First-principles data

monoclinic InGa$_{5}$Te$_{3}$Se$_{3}$ (Cm, no. 8), (001) in-plane biaxial strain of +0.5%
functional: LDA
calculated energy band gap: 0.85 eV

orthorhombic oxygen (Cmme, no. 67)
functional: PBEsol+D3
calculated energy band gap: 1.19 eV

tetragonal Sc$_{2}$OsPd (P4/mmm, no. 123)
functional: HSE06
calculated energy band gap: 0.00 eV

BaSrYVO6 (I-4), on the lattice of BaSrYTaO6
functional: DD-PBE0
calculated energy band gap: 2.83 eV

scheelite-type yttrium orthovanadate, P = 3 GPa
functional: TPSS
calculated energy band gap: 3.00 eV
measured: YVO4 (I41/amd) at ambient pressure: band gap = 3.8 eV

orthorhombic La$_{2}$Cu$_{2}$O$_{5}$ (Pbam, no. 55), (100) in-plane biaxial strain of +0.8%
functional: PBEsol+DMFT
calculated energy band gap: 0.87 eV

monoclinic W$_{10}$O$_{29}$ (P2/m, no. 10)
functional: HISS
remark: doubtful: the cell isn't fully relaxed
calculated energy band gap: 0.00 eV

tetragonal Ba$_{3}$ZnP$_{2}$O (P4/mmm, no. 123)
functional: ωB97X
calculated energy band gap: 5.67 eV

monoclinic C$_{16}$H$_{24}$Br$_{4}$CuN$_{2}$ (C2, no. 5), lattice parameters set to C$_{16}$H$_{24}$Cl$_{4}$CuN$_{2}$ values
functional: r2SCAN+D3(BJ)
calculated energy band gap: 0.96 eV

tetragonal Cr$_{3}$FeCo$_{4}$ (I4/mmm, no. 139), (001) in-plane biaxial strain of -1.5%
functional: GGA-PBEsol
remark: doubtful
calculated energy band gap: 0.00 eV

trigonal ScInPbCl$_{6}$ (P312, no. 149)
functional: r2SCAN0
calculated energy band gap: 5.27 eV

orthorhombic Ag$_{2}$SnS$_{2}$Te (Cmc2$_{1}$, no. 36), uniaxially strained by +1.5% along [100], zero transverse strain
functional: HSE06
calculated energy band gap: 1.20 eV

trigonal Ga$_{5}$Al$_{3}$Se$_{5}$S$_{3}$ (P3m1, no. 156), P = 6 GPa
functional: HSE06+D3(BJ)
calculated energy band gap: 1.22 eV

monoclinic Pb$_{4}$CdS$_{2}$Te$_{3}$ (Cm, no. 8)
functional: HSEsol
calculated energy band gap: 0.84 eV

tetragonal Sn$_{2}$GeC (I$\bar{4}$2d, no. 122)
functional: BEEF-vdW
calculated energy band gap: 0.00 eV

FeNi2Ga (P4/mmm), at 2.5 GPa
functional: r²SCAN
calculated energy band gap: 0.00 eV

orthorhombic BaMg$_{5}$Au$_{2}$ (Immm, no. 71)
functional: r²SCAN
calculated energy band gap: 0.00 eV

tetragonal LaMnSiN (P4/nmm, no. 129), antiferromagnetic order between adjacent (110) planes
functional: HSE06
calculated energy band gap: 0.00 eV

rhombohedral germanium (R$\bar{3}$m, no. 166)
functional: GGA-PBEsol
calculated energy band gap: 0.00 eV

triclinic C$_{10}$H$_{8}$Br$_{2}$F$_{2}$Sb$_{2}$Pt (P$\bar{1}$, no. 2), +2% biaxial strain in (100), no Poisson relaxation
functional: HSE06+D3
calculated energy band gap: 0.92 eV

KV2S2O (P4/mmm), +1.6% biaxial strain in the (001) plane, other dimensions held
functional: HSE06
calculated energy band gap: 0.00 eV

monoclinic ZnAl$_{2}$SnN$_{4}$ (Pm, no. 6)
functional: HSE06@PBE
calculated energy band gap: 2.21 eV

tetragonal barium titanate (I4/m, no. 87)
functional: HSE06
calculated energy band gap: 3.93 eV
measured: BaTiO3 (P4mm): band gap = 3.1 eV (single crystal)

BaVI4 (P2/m), spins parallel
functional: r2SCAN+D3(BJ)
calculated energy band gap: 1.98 eV

rhombohedral C$_{3}$H$_{12}$AlN (R3m, no. 160), (11$\bar{2}$0) in-plane biaxial strain of +3.6%
functional: HSE06+D3
calculated energy band gap: 6.56 eV

cubic MoCr$_{4}$In (F$\bar{4}$3m, no. 216)
functional: r²SCAN
calculated energy band gap: 0.00 eV

tetragonal Rb$_{2}$SBr$_{4}$ (I4/mmm, no. 139), applied [100]–[001] shear of +1.5%
functional: HSE06
calculated energy band gap: 3.13 eV

cubic TaNi (Pm$\bar{3}$m, no. 221), lattice parameters set to TaCu values
functional: HSE06
calculated energy band gap: 0.00 eV

HfZrNbN3 (P3m1), on the lattice of HfTiNbN3
functional: GGA-PBEsol
calculated energy band gap: 0.00 eV

orthorhombic gallium vanadate (Cmmm, no. 65)
functional: HSE06
calculated energy band gap: 1.85 eV

trigonal Cd$_{2}$Hg$_{6}$S$_{5}$Se$_{3}$ (P3m1, no. 156), lattice parameters set to Mg$_{2}$Hg$_{6}$S$_{5}$Se$_{3}$ values
functional: GGA-PBEsol
calculated energy band gap: 0.00 eV

orthorhombic GeSi$_{3}$O$_{8}$ (Cmmm, no. 65)
functional: GGA-PBEsol
calculated energy band gap: 3.85 eV